First-principles data

| Crystal | Case | Functional | Remark | Result |
|---|---|---|---|---|
| reaction Si(CH3)2(OC(CF3)(CHC(CF3)(O)))* → hfac* + Si(CH3)2* on Ru(0001) | hfac: hexafluoroacetylacetonate | harmonic transition-state theory on RPBE//rev-vdW-DF2 | - | log10 of the forward rate constant in s⁻¹ (200 °C) 9.5; log10 of the forward rate constant in s⁻¹ (300 °C) 10.2; log10 of the forward rate constant in s⁻¹ (400 °C) 10.7; log10 of the backward rate constant in s⁻¹ (300 °C, per site at unit coverages) 8.1 |
| the reaction SiH3Cl* → SiH2Cl* + H* on Si-terminated CoSi2(111) precovered with 16.1 Si per nm² | 1.12 nm² cell | harmonic transition-state theory on r2SCAN+rVV10//rev-vdW-DF2 | the same calculation in rev-vdW-DF2 missed its lab check on clean surfaces' barriers; DFT didn't follow the whole path | log10 of the forward rate constant in s⁻¹ (200 °C) 6.9; log10 of the forward rate constant in s⁻¹ (300 °C) 7.8; log10 of the forward rate constant in s⁻¹ (400 °C) 8.3; log10 of the backward rate constant in s⁻¹ (300 °C, per site at unit coverages) -0.7; log10 of the reaction probability per collision from the gas (300 °C) -4.8 |
| the reaction CH2NH2* → CHNH2* + H* on Si-terminated MnP-type RhSi(011) (axes b < a < c) | - | harmonic transition-state theory on RPBE//rev-vdW-DF2 | - | log10 of the forward rate constant in s⁻¹ (200 °C) 6.8; log10 of the forward rate constant in s⁻¹ (300 °C) 8.0; log10 of the forward rate constant in s⁻¹ (400 °C) 8.9; log10 of the backward rate constant in s⁻¹ (300 °C, per site at unit coverages) 9.2 |
| the reaction CH3NH2* → CH3* + NH2* on Ir(111) | - | harmonic transition-state theory on optB88-vdW//rev-vdW-DF2 | the same calculation in rev-vdW-DF2 missed its lab check on barriers; a stray imaginary mode, so a lower structure may lie near | log10 of the forward rate constant in s⁻¹ (200 °C) -12.3; log10 of the forward rate constant in s⁻¹ (300 °C) -7.8; log10 of the forward rate constant in s⁻¹ (400 °C) -4.5; log10 of the backward rate constant in s⁻¹ (300 °C, per site at unit coverages) -6.9; log10 of the reaction probability per collision from the gas (300 °C) -12.1 |
| CH3CH2CH3(ads) → CH3CH2CH2(ads) + H(ads) on C54-TiSi2(131) (Si/Ti termination, a < b < c) | - | harmonic transition-state theory on optB88-vdW//rev-vdW-DF2 | the same calculation in rev-vdW-DF2 missed its lab check on barriers; the barrier may be too low, as DFT didn't follow the whole path | log10 of the forward rate constant in s⁻¹ (200 °C) 3.8; log10 of the forward rate constant in s⁻¹ (300 °C) 5.2; log10 of the forward rate constant in s⁻¹ (400 °C) 6.1; log10 of the backward rate constant in s⁻¹ (300 °C, per site at unit coverages) 7.9; log10 of the reaction probability per collision from the gas (300 °C) -4.6 |
| the reaction SiH2I2* → SiHI2* + H* on Si-terminated tetragonal MoSi2(112) precovered with 12.1 O per nm² | 1.24 nm² cell | harmonic transition-state theory on RPBE//rev-vdW-DF2 | the surface itself rearranges; the layer has a lower arrangement that the search missed; may include a further rebuilding of the surface; the reactant is unbound in this method, so this means little | log10 of the forward rate constant in s⁻¹ (200 °C) -2.2; log10 of the forward rate constant in s⁻¹ (300 °C) 0.3; log10 of the forward rate constant in s⁻¹ (400 °C) 2.1 |
| elementary step Rh(CH2CHCH)* → Rh* + CH2CHCH* on the Al/Rh-terminated RhAl(110) slab | - | harmonic transition-state theory on optB88-vdW//rev-vdW-DF2 | the same calculation in rev-vdW-DF2 missed its lab check on barriers | log10 of the forward rate constant in s⁻¹ (200 °C) 4.3; log10 of the forward rate constant in s⁻¹ (300 °C) 5.9; log10 of the forward rate constant in s⁻¹ (400 °C) 7.0; log10 of the backward rate constant in s⁻¹ (300 °C, per site at unit coverages) 11.1 |
| step HCl* + O* → OH* + Cl* on the (111) facet of Rh | - | harmonic transition-state theory on RPBE//rev-vdW-DF2 | no saddle, as the path falls straight to the products | log10 of the forward rate constant in s⁻¹ (200 °C, per site at unit coverages) 11.0; log10 of the forward rate constant in s⁻¹ (300 °C, per site at unit coverages) 11.0; log10 of the forward rate constant in s⁻¹ (400 °C, per site at unit coverages) 11.0; log10 of the backward rate constant in s⁻¹ (300 °C, per site at unit coverages) 4.6 |